Computed values

[ωB97M-V//ωB97X-D3(BJ)] the gas-phase dissociation Ru(CO)(CNMe)⁺ → Ru(CO) + CNMe⁺, CNMe: methyl isocyanide (remark: not checked against measurements; unsure, as CCSD(T) disagrees): 0 K dissociation energy = 6.85 eV
[ωB97M-V/SMD//B3LYP-D4] third transition state in the aqueous cleavage of the Si-O bond of Si(OH)2F-OSiH3 (a cluster model of SiO2) by NH2OH (by its O), 3 further explicit waters, etchant at 1 mol/L, associative path; at this point: Si-O breaks: Wiberg index of the scissile Si–O bond to the leaving group = 0.19, q_IAO(central Si) = 1.94 e, q_IAO(leaving O) = -0.87 e
[rev-vdW-DF2//r2SCAN+rVV10] hydroxylated wurtzite ZnO(0001) with 5.6 bridging OH per nm², after replacing 0.9 OH per nm² by Cl, reaction OH(surface) + HCl(g) → Cl(surface) + H2O(g), 1.08 nm² cell (remark: not checked against measurements; a rebuilt layer, which a real surface needn't reach; the polar slab has an unscreened field): mean reaction energy between zero coverage and this coverage = -1.12 eV
[r2SCAN+rVV10] Mo(110) slab with a p(2×1) array of O adatoms in threefold-coordinated hollows (½ monolayer), surface Mo atom (bonded to O and 10 Mo, and to F of the adsorbate; 1.1 Å below the adsorbate-free surface's top heavy atom) beside intact adsorbed HfF4, coverage 0.89 per nm²: bonded Mo–O distance = 2.15 angstrom, lower end of the Mo–Mo bond-length range = 2.54 angstrom, longest Mo–Mo bond = 3.26 angstrom, d(Mo–F_ads) = 2.29 angstrom
[HSE06 ΔSCF] amorphous Al2O3 on amorphous In3GaZn2O8, Al atom (bonded to 4 O at 1.72 to 1.83 Å; 1.9 Å from the defect's centre; 1.8 Å into the amorphous Al2O3 from the interface) at an O vacancy (charge +2; 0.1 Å into the amorphous In3GaZn2O8 from the interface) in a stack (remark: atoms' shifts narrowly missed their lab check; one small model of the interface; includes a wider rearrangement of the stack; atoms move off their sites; the frozen core made Al's shifts 12% off in test molecules): Al 2p chemical shift from the average binding energy in the bulk-like region of the amorphous Al2O3 in the absence of the defect = 0.48 eV
[r2SCAN with semicore states] gallium zinc oxide (amorphous, 1 Ga per 5 Zn), Zn atom (bonded to 4 O at 1.94 to 2.08 Å), defect-free, quenched sample 1 (remark: such values missed their lab check; a learned potential made the glass): ⁶⁷Zn quadrupole coupling constant (C_Q) = 13.2 MHz
[hybrid DFT (HSE06)] o-HfO2 [Pca2_1, no. 29], V_O-C_O, in its lowest form at each charge (remark: not checked against measurements): lowest principal value of the force dipole tensor at defect charge q = 0 (positive when it dilates the crystal) = -4.7 eV, middle principal value of the elastic dipole tensor Pij at q = 0 (positive = expands the crystal) = 9.1 eV, largest eigenvalue of the defect force-dipole tensor at charge 0 (positive when the defect expands the lattice) = 15.0 eV
[CCSD(T)//ωB97X-D3(BJ)] gas-phase dissociative electron attachment e⁻ + Mo(NtBu)H2 → MoH2⁻ + NtBu (remark: not checked against measurements; some of this molecule's thresholds have a large triples correction): minimum energy thermochemically required for the reaction at 0 K = 3.68 eV
[PBE0-D3(BJ)//ωB97X-D3(BJ)] gas-phase ion-pair formation e⁻ + GaMe(OH)2 → Ga(OH)2⁻ + CH3⁺ + e⁻ (remark: not checked against measurements): minimum energy thermochemically required for the reaction at 0 K = 11.18 eV
[r2SCAN on HSE06 geometries] 4H-SiC, P_Si-O_C, 4H polytype, charge +2, spin 1/2, on the hexagonal site of C and the quasi-cubic site of Si, about Cs symmetry, nucleus: O with 3 Si at 1.84 Å, part of the defect, 2.62 Å from the atom with the most spin: quadrupolar coupling constant χ of oxygen-17 = 6.13 MHz, net spin within the atom's Voronoi cell = 0.086 electrons
[r2SCAN+rVV10//rev-vdW-DF2] the reaction Ru(CH2CHCHCH2)(PhEt)(g) + 4 CH3OH(g) → Ru(s) + 3 CH3CH2CHCH2(g) + 4 HCHO(g), PhEt: ethylbenzene (remark: this method missed its lab check, putting depositions too far uphill): electronic reaction energy ΔEr = 2.39 eV, ΔG_rxn (200 °C, each gas at 1 bar) = 0.20 eV, ΔG_rxn (300 °C, each gas at 1 bar) = -0.17 eV, ΔG_rxn (400 °C, each gas at 1 bar) = -0.55 eV
[RPBE on r2SCAN+rVV10 geometries] short-circuited RuAl(110)/Hf0.5Zr0.5O2(001)/RuAl(110) capacitor with a ferroelectric Pca2_1 film, 8 cation planes thick, ordered alloy, CsCl-type RuAl strained to fit the film, abrupt single-domain model, polarization counted from cubic fluorite (remark: the same calculation in r2SCAN+rVV10 missed its lab check; includes any change in the interface's bonding): Φn(P away from electrode) − Φn(P toward electrode) = 0.11 eV
[ωB97M-V//ωB97X-D3(BJ)] gas-phase dissociative electron attachment e⁻ + pyrrolidine → C4H8N (SMILES [CH]1CCCN1) + H⁻ (remark: not checked against measurements): minimum energy thermochemically required for the reaction at 0 K = 3.02 eV
[optB88-vdW//rev-vdW-DF2] the reaction CH3OH* → CH3O* + H* on N/Ti-terminated TiN(100) (remark: not checked against measurements): energy of reaction with all species adsorbed separately = -0.35 eV
[ωB97M-V/SMD//B3LYP-D4 with no outer waters] [TiF3(H2O)3]⁺ dissolved in water, distorted octahedral, singlet: highest occupied orbital eigenvalue εH = -12.974 eV, LUMO energy level (E_LUMO, potentially a diffuse state) = -0.813 eV, continuum-model energy of solvation = -384.4 kJ mol⁻¹, dipole moment μ about the centre of mass = 14.84 D
[r2SCAN with spin–orbit coupling] L21 Ni2ScAl (remark: not checked against measurements): ρλ at constant λ = 9.04 ×10⁻¹⁶ Ω m²
[B2GP-PLYP-D3(BJ)//ωB97X-D3(BJ)] dissociative ionization of gaseous AlH2I into AlH2 + I⁺ + 2 e⁻ by electron impact (remark: not checked against measurements): minimum energy thermochemically required for the reaction at 0 K = 13.87 eV
[HSE06-D3(BJ)//r2SCAN+rVV10] otherwise uncovered (10-10) surface of Al0.25Ga0.75N, reaction CH3* + H* → CH4(g) (recombinative desorption) at two bonded surface atoms (Ga-CH3 and N-H), 1.29 nm² cell (remark: r2SCAN+rVV10 missed its lab check on barriers; one random arrangement of the alloy): barrier height = 2.46 eV, reverse activation barrier measured from the adsorbed final state = 0.99 eV
[r2SCAN ΔSCF on r2SCAN+rVV10 geometries] bare a-InGaZnO4, O atom (bonded to H and O, and to Zn of the surface; donating an H bond to O) of intact adsorbed H2O2, coverage 0.86 per nm² (remark: its lab check passed, but had no case like this; one small patch, and a learned potential made the glass; at best metastable, as a reacted form is lower; less sure, as electrons probably drifted into a level that the hole pulls down): O 1s XPS peak position on a binding-energy scale zeroed at the adsorbate-free surface's vacuum level and calibrated with one measured line = 539.50 eV, XPS chemical shift of O 1s from the substrate component = 3.46 eV, final-state (screening) contribution to the O 1s binding energy shift from the substrate line = 1.24 eV
[hybrid DFT (HSE06)] beta-Ga2O3 [C2/m], Se on O's site, in its lowest form at each charge (remark: not checked against measurements): min eig(Pij), elastic dipole tensor, q = +2, EF − E_VBM = 0 (positive for expansion) = 6.3 eV, intermediate principal value of the force dipole tensor (elastic dipole, positive for dilation of the crystal) in the +2 charge state, EF at the valence band top = 18.6 eV, P_max(q = +2, EF = E_VBM), largest eigenvalue of the elastic dipole tensor (positive = expansion) = 25.0 eV
[transition-state theory on optB88-vdW//r2SCAN+rVV10] amorphous MoO3 with 4.1 OH/nm² (model of the native oxide on Mo), reaction O-H* + MoCl5 → O-MoCl4* + HCl at a full inhibitor layer of 3-hexyne (bound by hexyne + H* → C6H11*; 2.7 per nm²), 1.46 nm² cell, gas at 10 Pa (remark: not checked against measurements; a higher saddle may lie on the way; from a constrained structure, not a true saddle; one patch of a glass that a learned potential made; the products lie above the transition state; the separated products may be too high; with estimated vibrations): lg(r_net / s⁻¹) per site, competing pathways excluded, T = 250 °C = 0.6, lg(r_net / s⁻¹) per site, competing pathways excluded, T = 400 °C = 0.4, lg(r_net / s⁻¹) per site, competing pathways excluded, T = 550 °C = 0.3
[r2SCAN+rVV10//PBE0-D3(BJ)] gas-phase reaction SiBr2(CH3)2 → C2H6 + SiBr2 (remark: not checked against measurements): ΔrH(298 K) = 220.6 kJ mol⁻¹
[HSE06 on r2SCAN geometries] amorphous In-Ga-Zn-O (In:Ga:Zn = 2:1:1), O atom (bonded to 3 In and 1 Zn; 3.85 Å from the defect) at an O vacancy holding one H (charge -1; as H on metal; the missing O was bonded to 2 In and 1 Ga; nearest metals Ga at 1.5 Å, In at 1.7 Å, In at 2.3 Å, Ga at 3.8 Å and In at 3.9 Å) (remark: such values missed their lab check; a learned potential made the glass; metals trap two of the electrons, and in HSE06 such forms are almost never as stable as charge +1): C_Q (e²qQ/h) of ¹⁷O = -1.90 MHz
[DFT (r2SCAN)] O at the Σ3 (112)[1-10] symmetric tilt grain boundary in fcc Rh, 1.41 solute atoms per nm² (remark: this method missed its lab check): energy change on moving the solute from its most stable bulk Rh site to the most stable segregation site (negative if bound) = -1.00 eV